Crystal & Space group & Case & Functional & Ionization energy [eV] \\
\hline
monoclinic LaScNiS$_{3}$ & P2$_{1}$/m & (010)-oriented surface, 7.5 Å thick film & HLE16 & 5.3 \\
trigonal Ba$_{3}$MnSb$_{2}$O$_{6}$ & P$\bar{3}$m1 & (10$\bar{1}$0)-oriented surface, 10.0 Å thick film & PBEsol & 2.9 \\